First-principles data

- polar orthorhombic (Pca21) HfO2 with Ti on 6.25% of the cation sites, clamped to the polar phase's (001) plane at +2% biaxial strain, in its own lowest orientation, one quasi-random Hf30Ti2O64 cell: PBEsol (remark: not checked against measurements) ΔE relative to the polar Pca2_1 film -11.7 meV per formula unit
- Gd-doped monoclinic HfO2 (P21/c) with Gd on 6.25% of cation sites and charge-compensating vacancies on 1.56% of O sites, lattice-matched to the polar phase's (111) plane under +2% biaxial strain, own minimum-energy orientation, cation disorder from a single Hf30Gd2O63 SQS: HSE06 on r2SCAN+rVV10 geometries (remark: not checked against measurements) ΔE relative to the polar Pca2_1 film 11.0 meV per formula unit
- polar Pca2₁ ZrO2 containing Ga on 6.25% of cation sites together with compensating O-site vacancies on 1.56% of O sites, lattice-matched to the polar phase's (111) plane under +2% biaxial strain, own minimum-energy orientation, cation disorder from a single Zr30Ga2O63 SQS: PBEsol (remark: not checked against measurements) ΔE relative to the polar Pca2_1 film 0.0 meV per formula unit
- monoclinic (P21/c) HfO2 with Ti on 12.5% of the cation sites, clamped to the polar phase's (001) plane at +2% biaxial strain, in its own lowest orientation, one quasi-random Hf28Ti4O64 cell: r2SCAN+rVV10 (remark: not checked against measurements) ΔE relative to the polar Pca2_1 film -74.7 meV per formula unit
- polar Pca2₁ Hf0.5Zr0.5O2 containing Sr on 6.25% of cation sites together with compensating O-site vacancies on 3.12% of O sites, lattice-matched to the polar phase's (111) plane under 0% biaxial strain, own minimum-energy orientation, cation disorder from a single Hf15Zr15Sr2O62 SQS: r2SCAN (remark: not checked against measurements) ΔE relative to the polar Pca2_1 film 0.0 meV per formula unit
- antipolar orthorhombic (Pbca) ZrO2 with La on 6.25% of the cation sites and Ta on 6.25% of the cation sites, clamped to the polar phase's (001) plane at 0% biaxial strain, in its own lowest orientation, one quasi-random Zr28La2Ta2O64 cell: LDA (remark: not checked against measurements) ΔE relative to the polar Pca2_1 film -12.9 meV per formula unit
- polar Pca2₁ HfO2 containing Er on 6.25% of cation sites together with compensating O-site vacancies on 1.56% of O sites, lattice-matched to the polar phase's (001) plane under 0% biaxial strain, own minimum-energy orientation, cation disorder from a single Hf30Er2O63 SQS: LDA (remark: not checked against measurements) ΔE relative to the polar Pca2_1 film 0.0 meV per formula unit
- antipolar orthorhombic (Pbca) ZrO2 doped with 6.25 cat.% Nd, charge-compensated by oxygen vacancies on 1.56% of the O sites, lattice-matched to the polar phase's (001) plane under -2% biaxial strain, own minimum-energy orientation, cation disorder from a single Zr30Nd2O63 SQS: r2SCAN+rVV10 (remark: not checked against measurements) ΔE relative to the polar Pca2_1 film -35.9 meV per formula unit
- monoclinic (P21/c) ZrO2 with Ti on 12.5% of the cation sites, clamped to the polar phase's (001) plane at -2% biaxial strain, in its own lowest orientation, one quasi-random Zr28Ti4O64 cell: PBEsol (remark: not checked against measurements) ΔE relative to the polar Pca2_1 film -50.0 meV per formula unit
- polar Pca2₁ HfO2 containing Sr on 6.25% of cation sites together with compensating O-site vacancies on 3.12% of O sites, lattice-matched to the polar phase's (111) plane under -2% biaxial strain, own minimum-energy orientation, cation disorder from a single Hf30Sr2O62 SQS: LDA (remark: not checked against measurements) ΔE relative to the polar Pca2_1 film 0.0 meV per formula unit
- La-doped monoclinic ZrO2 (P21/c) with La on 6.25% of cation sites and charge-compensating vacancies on 1.56% of O sites, lattice-matched to the polar phase's (111) plane under +2% biaxial strain, own minimum-energy orientation, cation disorder from a single Zr30La2O63 SQS: r2SCAN+rVV10 (remark: not checked against measurements) ΔE relative to the polar Pca2_1 film -2.1 meV per formula unit
- antipolar o-HfO2 (Pbca) with 3.12% anion-site N doping compensated by V_O on 1.56% of O sites, pseudomorphic to the polar phase's (001) plane biaxially strained by -2%, adopting its own minimum-energy orientation, Hf32O61N2 cell: r2SCAN+rVV10 (remark: not checked against measurements) ΔE relative to the polar Pca2_1 film -49.5 meV per formula unit
- polar orthorhombic (Pca21) Hf0.5Zr0.5O2 with Sc on 12.5% of the cation sites and compensating vacancies on 3.12% of the O sites, clamped to the polar phase's (111) plane at +2% biaxial strain, in its own lowest orientation, one quasi-random Hf14Zr14Sc4O62 cell: r2SCAN+rVV10 (remark: not checked against measurements; the polar phase is strongly distorted; the best-oriented polar phase is strongly distorted) ΔE relative to the polar Pca2_1 film 0.0 meV per formula unit
- Hf0.5Zr0.5O2 in the antipolar orthorhombic Pbca structure with a non-compensated O vacancy content of 3.12% (per O site), lattice-matched to the polar phase's (111) plane under 0% biaxial strain, own minimum-energy orientation, cation disorder from a single Hf16Zr16O62 SQS: HSE06 on r2SCAN+rVV10 geometries (remark: not checked against measurements) ΔE relative to the polar Pca2_1 film -12.7 meV per formula unit
- antipolar orthorhombic (Pbca) Hf0.5Zr0.5O2 with Al on 6.25% of the cation sites and Ta on 6.25% of the cation sites, clamped to the polar phase's (001) plane at 0% biaxial strain, in its own lowest orientation, one quasi-random Hf14Zr14Al2Ta2O64 cell: HSE06 on r2SCAN+rVV10 geometries (remark: not checked against measurements) ΔE relative to the polar Pca2_1 film 21.5 meV per formula unit
- t-HfO2:Nd (P42/nmc) with 6.25% Nd on the cation sublattice and 1.56% charge-compensating V_O on the O sublattice, lattice-matched to the polar phase's (001) plane under -2% biaxial strain, own minimum-energy orientation, cation disorder from a single Hf30Nd2O63 SQS: r2SCAN (remark: the same calculation in r2SCAN+rVV10 missed its lab check; the tetragonal cell is distorted, and is tetragonal only on average) ΔE relative to the polar Pca2_1 film 38.1 meV per formula unit